Computed values

hydroxylated α-Al2O3(1-102) surface with 4.1 terminal and 4.1 bridging OH groups per nm², surface Al atom (bonded to 6 O; 1.7 Å below the adsorbate-free surface's top heavy atom) beside reacted HCl (split into Cl (on Al) and H (on O)), areal coverage of 0.82 per square nanometer; HSE06 ΔSCF on r2SCAN+rVV10 geometries (remark: its lab check passed, but had no case like this; other products may be lower); Al 2p3/2 binding energy shift relative to the substrate peak: 0.27 eV
AlN(0001) surface with three F atoms per four surface Al atoms, surface Al atom (bonded to 3 N and F; 1.8 Å below the adsorbate-free surface's top heavy atom; one of 2 alike) beside intact adsorbed PH3, areal coverage of 1.00 per square nanometer; r2SCAN ΔSCF on r2SCAN+rVV10 geometries (remark: its lab check passed, but had no case like this; the slab has an unscreened polarization field; the slab's own field lowers the top's lines by roughly 0.55 eV against the substrate's; a bond of the surface opens); Al 2p3/2 binding energy shift relative to the substrate peak: 0.91 eV; Al 2p3/2 BE shift from the substrate line (initial-state part only): 0.63 eV